Crystal & Symmetry & System & Theory & Remark & Result \\
\hline
TiAl3N4 & P-43m & - & rVV10 & doubtful & DOS spin polarization near EF 64.78 % \\
Rb₂CrF₆ & Fm3̄m & +1% biaxial strain in the (001) plane & GGA-PBEsol & - & DOS spin polarization near EF 100 %; maximum local spin moment 1.884 Bohr magnetons; E_strain -0.015 meV atom⁻¹; ⟨σ∥⟩ (tension positive) 0.254 GPa \\